| Compound | Space group | Case | Theory | Remark | Electron effective mass [electron masses] |
|---|---|---|---|---|---|
| tellurium(IV) oxide | C2/c | - | r2SCAN+rVV10 | - | 0.52 |
| Rb2SrF2I2 | I4/mmm | - | PBEsol+D3(BJ) | - | 0.34 |
| strontium molybdate(VI) | I41/a | 16 GPa | HSE06 | - | 2.83 |
| C6H14F2N2O10Sn2 | P-1 | at 3 GPa | rev-vdW-DF2 | doubtful | 2.10 |
| CuAgGa2S3Te | Cm | - | rMS-RPBEl | - | 0.11 |
| Ca2LaTaO6 (calcium lanthanum tantalum oxide) | R-3 | - | mBJ | - | 2.79 |
| B4P3As | Amm2 | - | LDA | doubtful | 0.30 |
| Al7P3As3Sb | Imm2 | - | TM | doubtful | 0.50 |
| SnWO5 | C2 | +3% uniaxial strain along [010] | MS2 | - | 1.37 |
| KHBr2 | I4/mcm | - | BEEF-vdW | - | 0.38 |
| C3H5N3O8 | Cmc21 | (001) plane strained biaxially by -1.5% | r2SCAN+rVV10 | doubtful | 6.22 |
| C3H20N4Se10 | Fmm2 | - | rVV10 | - | 0.99 |